First-principles data

Q: What does r²SCAN give for Mg2ZrIn3 [P4/mmm]?
A: The ΔE_f is -0.20 eV/atom.

Task: estimate the r2SCAN+U result for FeNi2O6Sb [R3, No. 146].
Answer: ΔE_f -1.50 eV/atom

Q: What does r²SCAN give for intermetallic Cs3Ag3Bi2 [R-3m, No. 166]?
A: The ΔE_f is -0.35 eV/atom.

Task: estimate the r²SCAN result for Be4Cd3MoP16Sn8 [I-4, No. 82].
Answer: ΔE_f -0.14 eV/atom